Calculated properties

[ωB97M-V/SMD//B3LYP-D4 with no outer waters and a literature proton hydration energy] formation of [Zn(C₆H₄O₂)(OH)(H₂O)]⁻ from [Zn(C₆H₄O₂)(H₂O)₄] in aqueous solution with release of 2 H₂O and one H⁺, ligand, in any protonation state: catecholate (remark: this method missed its lab check; the method's mean absolute error on like measurements is 4.1 log units): acid dissociation constant (pKa) at 25 °C = 6.2, standard-state reaction Gibbs free energy (25 °C) = 35.3 kJ mol⁻¹
[r²SCAN ΔSCF] In-Ga-Zn oxide (amorphous, 1:1:2 metal atomic ratio), nearest metal to an H on metal at interstitial H (charge -1) (remark: not checked against measurements; a learned potential made the glass; without the cell's charged background, about 0.2 eV higher per unit of positive charge; some sites include a lasting rearrangement of the glass; most sites probably have a lower form): average Ga 2p binding energy shift for 5 sites occupied by Ga, with respect to the Ga average in the defect-free film = -0.10 eV, ΔE_B(Ga 2p) relative to the Ga average in the defect-free film (minimum of 5 Ga sites) = -0.34 eV, Ga 2p BE shift vs. the defect-free film's Ga mean (highest of 5 sites occupied by Ga) = 0.22 eV, average Zn 2p binding energy shift for 14 sites occupied by Zn, with respect to the Zn average in the defect-free film = 0.06 eV, ΔE_B(Zn 2p) relative to the Zn average in the defect-free film (minimum of 14 Zn sites) = -0.24 eV, Zn 2p BE shift vs. the defect-free film's Zn mean (highest of 14 sites occupied by Zn) = 0.71 eV
[transition-state theory on ωB97M-V//r²SCAN+rVV10] a-Al₂O₃ slab with 7.2 surface OH per nm², reaction O-H* + SnCl4 → O-SnCl3* + HCl, 1.11 nm² periodic slab, gas held at 10 Pa (remark: r2SCAN+rVV10 missed its lab check on sticking probabilities; one patch of a glass that a learned potential made; other bonds change too; the products lie above the transition state; the slab has a lower form): Arrhenius parameter E_a for the rate constant from the adsorbed state at 250 °C = 0.62 eV, log10 k_fwd (k_fwd in s⁻¹, adsorbed reactant) at 250 °C = 5.5, log10 of the probability of reaction per gas-surface collision at 250 °C = 0.0
[r²SCAN+rVV10] ZrCl₄ on the bare (110) surface of rutile TiO₂, 0.87 intact molecules per nm² (remark: not checked against measurements; depends on the slab's thickness; at best metastable, as a reacted form is lower in r2SCAN+rVV10): energy of adsorption, negative when adsorption is favorable = -2.27 eV
[r²SCAN] boron-doped germanium (Fd-3m) with a substitutional dopant concentration of 8.1×10²⁰ cm⁻³ (1.85 at.%), periodic dopants in charge state q = 0, undoped lattice parameters from r2SCAN, w/o SOC, CB edge taken as E_c(L) (remark: not checked against measurements): dopant-induced VB edge shift (host-core reference) = 0.054 eV, unfolded spectral weight of the valence band maximum = 99 %, B-projected weight of the valence-band edge = 1.4 %, CBM energy of the doped crystal relative to the pristine CBM, after alignment at the host cores = 0.023 eV, Bloch character retained by the conduction band edge = 99 %, projection of the CBM state onto B = 1.6 %
[B3LYP-D4/C-PCM] INT2 for Si–O bond cleavage in Si(OH)₂F-OSi(OH)₃ (SiO₂ cluster model) by aqueous HF₂⁻, 3 further explicit waters, etchant at 1 mol/L, associative path; at this point: adduct: r(Si–O_leaving) = 1.909 Å
[HSE] a Si dangling bond (backed by three Si) near the interface of SiO2 on Si(001), 0.7 Å into the Si from interface 2, total charge +1, reaction: Si-H + H in a bond of the channel → bare Si + H2 (remark: one path at one site in one model; an end point may not be fully relaxed; the reactants have a lower arrangement; this method missed its lab check): E_a,fwd = 0.68 eV, reaction energy ΔE_r (E_FS − E_IS) = 0.36 eV
[LAK] half-Heusler MgNiBi (F-43m, No. 216), cell and coordinates from the r²SCAN meta-GGA: ballistic conductance per unit area across the (001) plane = 0.666 ×10¹⁵ S/m², ballistic conductance per unit area across the (110) plane = 0.654 ×10¹⁵ S/m², ballistic conductance per unit area across the (111) plane = 0.684 ×10¹⁵ S/m²
[HSE06 on r²SCAN geometries] amorphous InGaZnO4, O atom (bonded to 3 In and 1 Ga; 3.58 Å from the defect) at an O vacancy holding one H (charge -1; as H on metal; the missing O was bonded to 3 In and 1 Ga; nearest metals In at 2.1 Å, In at 2.3 Å, Ga at 2.4 Å, In at 2.6 Å and Ga at 3.7 Å) (remark: such values missed their lab check; a learned potential made the glass; metals trap two of the electrons, and in HSE06 such forms are almost never as stable as charge +1): ¹⁷O quadrupole coupling constant (C_Q) = -2.10 MHz
[PBEsol + transition-state theory with r²SCAN vibrations] Cu2Al3 (P-3m1), 0.2 at.% excess Al (remark: the same calculation in r2SCAN missed its lab check on diffusion in compounds; a lower path may exist): local Arrhenius slope −k_B ∂ln D/∂(1/T) at 300 °C for net-transport, non-tracer D of whole formula units within the basal plane = 1.28 eV, base-10 logarithm of the in-plane (basal) formula-unit diffusion coefficient for net, non-tracer transport, in cm²/s, at 100 °C = -18.3, base-10 logarithm of the in-plane (basal) formula-unit diffusion coefficient for net, non-tracer transport, in cm²/s, at 300 °C = -12.5, base-10 logarithm of the in-plane (basal) formula-unit diffusion coefficient for net, non-tracer transport, in cm²/s, at 400 °C = -10.8
[rev-vdW-DF2//r²SCAN+rVV10] pristine Cu(111), inhibitor layer of trimethoxy(propyl)silane (bound by Si(nPr)(OMe)3 → SiC6H15O3* + ½ H2), simulation cell cross-section 1.48 nm² (remark: r2SCAN+rVV10 missed its lab check on layers' densities and losses; this layer may not form): differential reaction energy per molecule between coverages of 0 and 0.7 nm⁻² = 0.07 eV, differential reaction energy per molecule between coverages of 0.7 and 1.3 nm⁻² = 0.09 eV
[r²SCAN+rVV10] 6.25 cat% Sr-doped polar orthorhombic ZrO₂ (Pca21) with charge-compensating vacancies on 3.12% of the oxygen sites and dopants sequentially filling neighboring cation layers perpendicular to the c axis, crossing pathway (O through the cation planes, via Pbcm), uniform ferroelectric switching in a Zr₃₀Sr₂O₆₂ supercell at zero stress: V_TS per cation = 33.72 Å3, calculated band-gap energy (at the transition state) = 3.72 eV